First-principles data

When TaTe4 (P4/mcc) (+3.38% shear strain between [110] and [001]) is calculated with r2SCAN+D3(BJ)-ATM, the strain energy is 1.456 meV/atom and the shearing stress (τ) is 0.488 GPa.
When MgSnO2 (I4mm, #107) is calculated with r2SCAN+D3(BJ), the volume per atom is 16.7 A^3/atom.
We ran PBEsol on InAl2BN4 (P-42m, #111) (uniaxial [001] strain of +2.4%) and found that its computed E_g^dir is 2.041 eV.
We ran PBEsol on BaSr3S4 (P4/mmm) and found that its bulk modulus is 51 GPa.